Ca6IrPdSr2 in No. 225, neutral Pd_i defect, 30-atom cell, chemical potentials of the pure elements; HSE06 (remark: doubtful: it includes the strain energy of another functional's geometry); E_f: -1.02 eV
C4Mo2TaW in No. 156, N_C defect (next to 3 Ta and 3 W), 1 out of 16; HSE12; electronic density of states near the Fermi level (within about 0.4 eV): 0.211 states/eV per atom
AuLa2Pt2 in No. 127, (100) surface, 11.5 Å thick layer; PBEsol; surface energy σ: 1.25 J/m^2
F3Li2NaO3W in No. 146; PBEsol; volume: 11.3 A^3/atom
WPd12In3 in P4/mmm, neutral Pd vacancy (site 2 of 5), 32-atom cell, from the pure elements; MS-B86bl (remark: doubtful: it includes the strain energy of another functional's geometry); E_f: 1.42 eV
SnC7 in P-43m; r2SCAN-L (remark: doubtful); m_e*: 0.51 m_e
Au2CuPbTe4 in No. 42; r2SCAN (remark: doubtful: the k-mesh, or the interpolation on it, may be too coarse); length of lattice vector a: 8.900 Å; b-axis lattice constant: 8.924 Å
F6GaLiTl2 in No. 164, (11-20) surface, 8.8 Å thick layer; LDA; electron affinity χ: 2.77 eV
FInSe in No. 12, isolated sheet, 2L; rev-vdW-DF2; VBM depth below vacuum: 6.32 eV
In2PdZr in No. 123, (110) surface, 6.8 Å thick layer; r2SCAN+D3(BJ); calculated electronic band gap: 0.00 eV
ordered BaZr0.5Ti0.5O3 in No. 225, neutral Ti_i defect, cell size N_atoms = 40; r2SCAN; maximum change in position of a host atom: 0.446 Å
Y3IrO in Cmcm, (100) surface, 7.3 Å film; GAM; WF: 3.08 eV
Ca3Cu2Pt7 in No. 12, neutral V_Ca defect (16-fold site), 36-atom cell, chemical potentials of the pure elements; optB88-vdW (remark: doubtful: it includes the strain energy of another functional's geometry); E_f: 3.55 eV
LiAgPb2Te2F2 in P-4m2; PET-MAD-S 1.6 (machine-learned potential); ΔH_mix relative to AgPbTeF (P4/nmm) and LiPbTeF (P4/nmm): 1.459 meV atom⁻¹
ordered Hf0.5Zr0.5Ir2Zn in No. 123, Ta_Zr defect, 1 out of 4; r2SCAN; substitution energy: 0.72 eV
Al5As3GaP3 in No. 25, neutral V_As defect (site 1 of 3), 24-atom cell, chemical potentials of the pure elements; PBEsol; E_f: 3.69 eV